First-principles data

Tl-substituted SiGe (F-43m, 3.12% Tl occupancy on the Ge site, 7.3×10²⁰ cm⁻³), ordered alloy, periodic array of neutral dopants, at the undoped r2SCAN lattice, no spin-orbit coupling by HSE06 on r2SCAN geometries (remark: this method missed its lab check) -> theoretical energy gap change of the dopant-free host with an equal number of holes in a homogeneous neutralizing background -0.006 eV, optical effective mass m*_opt of the dopant-free host with as many holes and a uniform neutralizing background 0.321 m_0, ħω_p (unscreened, undoped host with jellium background, equal hole density) 1.77 eV
clean Si0.25Ge0.75(001)-2×1, band of the rock of SiH3 bonded to Si (mixed with the motion of the slab's own bonds; 2 modes per cell) at the reacting site after the step SiH4(g) → SiH3* + H* (at the two atoms of one dimer (bare Si and bare Si)), 2.5 nm² cell by GGA-PBEsol (remark: the product may have lower forms) -> intensity-weighted mean harmonic frequency 485 cm^-1
zinc oxide (ZnO) (space group P6₃mc), I_1 stacking fault on (0001), with 10×10²⁰ free holes per cm³ by PBEsol on r2SCAN geometries (remark: not checked against measurements) -> fault energy per unit area 26.5 mJ/m²
MoO₂Cl₂* dissociation to MoOCl₂* + O* on Cl/Mo(110) with 8.0 Cl atoms/nm², 1.12 nm² cell by harmonic transition-state theory on optB88-vdW//rev-vdW-DF2 (remark: the same calculation in rev-vdW-DF2 missed its lab check on clean surfaces' barriers; the saddle has no imaginary mode on a rigid slab; the layer rearranges into a higher form than its reference, and a lower one may exist; may be too fast, as any rise to the separated fragments isn't counted) -> log10 of the unblocked reaction probability per gas-surface encounter at 300 °C (no blocking by the layer) -0.8
amorphous SiO₂ with 4.1 OH per 100 Å² of surface, reaction C2H5O* → C2H4 + OH* at a full inhibitor layer of ethanol (bound by EtOH + OH* → C2H5O* + H2O; 3.4 per nm²), 1.45 nm² cell by r2SCAN+rVV10 (remark: one patch of a glass that a learned potential made; the slab has a lower form) -> H-O distance of the bond formed in the reaction, in the product geometry 0.96 Å
the gas-phase dissociative electron attachment e⁻ + SnH3(SH) → SnH2(SH) + H⁻ by ωB97M-V//ωB97X-D3(BJ) (remark: not checked against measurements) -> reaction threshold energy from thermochemistry at 0 K 2.34 eV
a-Si₃N₄ with an areal density of 4.3 per nm² for NH₂ and 4.3 per nm² for NH, reaction C11H19O2* + H* → Hthd at a full inhibitor layer of 2,2,6,6-tetramethyl-3,5-heptanedione (enol) (bound by Hthd + NH2* → C11H19O2* + NH3; 1.7 per nm²), 1.16 nm² cell by HSE06-D3(BJ)//r2SCAN+rVV10 (remark: r2SCAN+rVV10 missed its lab check on layers' densities and losses; its edge-sharing tetrahedra may be unusually reactive; one patch of a glass that a learned potential made; the slab has a lower form) -> ΔE_r (gaseous product desorbed) 4.00 eV
gaseous ReI2, name: rhenium diiodide by CCSD(T)//ωB97X-D3(BJ) (remark: not checked against measurements; probably a little low, as the bonds to iodine come out too short) -> VEA 2.33 eV, E(neutral) − E(anion) at the anion's equilibrium geometry 2.34 eV
amorphous In-Ga oxide (In:Ga = 1:1), O atom (bonded to 1 In and 2 Ga; 3.35 Å from the defect) at interstitial H (charge +1; as a hydroxyl; nearest metals In at 2.7 Å, In at 2.7 Å, In at 2.7 Å, Ga at 3.0 Å and In at 3.3 Å) by LAK on r2SCAN geometries (remark: such values missed their lab check; a learned potential made the glass) -> ¹⁷O quadrupolar coupling constant C_Q 4.43 MHz
gas-phase reaction e + YBr → Br⁺ + Y + 2e by ωB97M-V//ωB97X-D3(BJ) (remark: not checked against measurements; includes a large, rough spin-orbit shift; an atom's spin-orbit lowering may be too small) -> reaction threshold energy from thermochemistry at 0 K 16.15 eV
iridium monosilicide (IrSi) (space group Pnma), interstitial oxygen diffusion, in the fastest direction, along [010], under 1 bar of O2, as if the solution stayed dilute and no compound formed by r2SCAN+rVV10 + harmonic transition-state theory on rescaled r2SCAN geometries and vibrations (remark: not checked against measurements; one hop wasn't confirmed by a DFT saddle, so a barrier may be higher) -> log10 permeability in atoms/(m·s) at 100 °C 12.3, log10 permeability in atoms/(m·s) at 400 °C 14.5, log10 permeability in atoms/(m·s) at 800 °C 15.6
gas-phase reaction MnCl(CO)5 → Mn(CO)5 + Cl by a collision-limit estimate on ωB97M(2)//PBE0-D3(BJ) (remark: not checked against measurements) -> log10 of the upper limit to the high-pressure-limit rate constant (s⁻¹) at 200 °C -16.4, log10 of the upper limit to the high-pressure-limit rate constant (s⁻¹) at 300 °C -10.5, log10 of the upper limit to the high-pressure-limit rate constant (s⁻¹) at 400 °C -6.4
loss of one H atom from adsorbed SiH₂Cl to the surface, forming SiHCl* and H*, on Si-terminated TaSi₂(10-12) by harmonic transition-state theory on r2SCAN+rVV10//rev-vdW-DF2 (remark: the same calculation in rev-vdW-DF2 missed its lab check on barriers; further bonds break past the saddle) -> log10 of the rate constant of the forward reaction in s⁻¹ at 200 °C 13.0, log10 of the rate constant of the forward reaction in s⁻¹ at 300 °C 13.1, log10 of the rate constant of the forward reaction in s⁻¹ at 400 °C 13.1, log10 of the backward rate constant in site⁻¹ s⁻¹ at 300 °C and unit coverages 9.9
free-standing (011) slab of polar orthorhombic (Pca21) Hf₀.₅Zr₀.₅O₂ with 8 cation layers, polar axis c, Hf and Zr in alternate planes, with 3 HCl taken up on each face per 37 Å² cell by PBEsol on r2SCAN+rVV10 geometries (remark: not checked against measurements; it may have no barrier to the lower form; some molecules are loosely bound and turn easily; sensitive to the arrangement of H; only metastable) -> difference in vacuum energy level, positively poled face minus negatively poled face -2.00 eV
a 4-atom Cu cluster on monolayer MoSe2, unreacted with the surface by rev-vdW-DF2 (remark: the same calculation in r2SCAN+rVV10 missed its lab check) -> energy of the heaped or upright form less the flat-lying form 0.01 eV
HF₂⁻-induced splitting of the Sn–O bond in a water-solvated tin silicate cluster (Sn(OH)₃-OSi(OH)₃), 3 further explicit waters, etchant at 1 mol/L, a path on which the metal first binds the new group by B3LYP-D4/C-PCM (remark: this method missed its lab check; the metal has fewer neighbors than in many solids, so may react far more easily than its film; the metal may hold too few waters; ωB97M-V's barriers on metals are below measured ones; forms with a further bridge, which can be much lower, were left out) -> Gibbs free energy rise ΔG (25 °C, between the two barrier-defining points of ωB97M-V) 48.5 kJ mol⁻¹